Pt$_{5}$CoFe in R3m, +0.5% [0001] uniaxial strain | SevenNet-l3i5 (machine-learned potential) | E$_{strained}$ − E$_{unstrained}$ 0.193 meV atom⁻¹ | uniaxial stress (+ tensile, − compressive) 0.882 GPa
21H-SiC, under biaxial strain of +2% in the (0001) plane, other dimensions fixed | SevenNet-0 (machine-learned potential) | E$_{strained}$ − E$_{unstrained}$ 13.06 meV atom⁻¹ | average in-plane stress (σ$_{xx}$ + σ$_{yy}$)/2 (tensile > 0) 9.556 GPa
Ag$_{3}$AsS$_{4}$ in Pmn2$_{1}$, shear strain of +6.75% between the [100] and [010] directions | PET-MAD-S 1.6+D3(BJ) (machine-learned potential) | E$_{strained}$ − E$_{unstrained}$ 3.260 meV atom⁻¹ | shear stress component 0.696 GPa
Bi$_{3}$S$_{4}$ in R$\bar{3}$m, (0001) in-plane biaxial strain of -1.6% | rVV10 (remark: doubtful) | E$_{strained}$ − E$_{unstrained}$ 3.706 meV atom⁻¹
Ti$_{2}$SrBaO$_{6}$ in P4mm, (001) in-plane biaxial strain of -0.8% | DFT-PBEsol | E$_{strained}$ − E$_{unstrained}$ 1.744 meV atom⁻¹ | average in-plane stress (σ$_{xx}$ + σ$_{yy}$)/2 (tensile > 0) -2.692 GPa
Mg2TaN3 in C2/c, +1.5% uniaxial strain along [010] | MACE-MPA-0 (machine-learned potential) | E$_{strained}$ − E$_{unstrained}$ 0.836 meV atom⁻¹ | uniaxial stress (+ tensile, − compressive) 1.471 GPa
Hg$_{3}$MgS$_{2}$Se$_{2}$ in R3m, (0001) in-plane biaxial strain of -1% | DFT-PBEsol | E$_{strained}$ − E$_{unstrained}$ 1.539 meV atom⁻¹ | average in-plane stress (σ$_{xx}$ + σ$_{yy}$)/2 (tensile > 0) -0.907 GPa
Sn$_{4}$Ge$_{10}$SiC in P1, (001) in-plane biaxial strain of -2.25% | DFT (r2SCAN) | E$_{strained}$ − E$_{unstrained}$ 10.88 meV atom⁻¹ | average in-plane stress (σ$_{xx}$ + σ$_{yy}$)/2 (tensile > 0) -3.275 GPa
Cu4Zn2SiGeSe6Te2 in Pm, +5.4% shear strain between [010] and [100] | PET-MAD-S 1.6 (machine-learned potential) | E$_{strained}$ − E$_{unstrained}$ 6.533 meV atom⁻¹ | shear stress component 1.708 GPa
GaV$_{2}$S$_{4}$ in I4$_{1}$/amd, -2% [110] uniaxial strain | PET-OMat-S (machine-learned potential) | E$_{strained}$ − E$_{unstrained}$ 2.088 meV atom⁻¹ | uniaxial stress (+ tensile, − compressive) -1.722 GPa
Ni$_{3}$PdGeSi$_{3}$ in R3, +1% [11$\bar{2}$0] uniaxial strain | SevenNet-0 (machine-learned potential) | E$_{strained}$ − E$_{unstrained}$ 0.228 meV atom⁻¹ | uniaxial stress (+ tensile, − compressive) 0.576 GPa
Al$_{3}$Zr$_{2}$Hf$_{2}$ in P6/mmm, (0001) in-plane biaxial strain of +2% | MACE-MPA-0 (machine-learned potential) | E$_{strained}$ − E$_{unstrained}$ 9.607 meV atom⁻¹ | average in-plane stress (σ$_{xx}$ + σ$_{yy}$)/2 (tensile > 0) 3.845 GPa